First-principles data

1. tetragonal Br4Cl2NiRb2 [I4/mmm]: r2SCAN+U+rVV10 CIELAB lightness 40, a* -8, CIE 1976 b* coordinate -11, C* 14
2. rhombohedral Al2LaMgPd4 [R-3m]: DFT-r2SCAN ΔH_f -0.84 eV/atom